| Crystal | Symmetry | Theory | Formation energy [eV/atom] |
|---|---|---|---|
| Cl₆NaTl₂V | #12 | r²SCAN+U | -1.50 |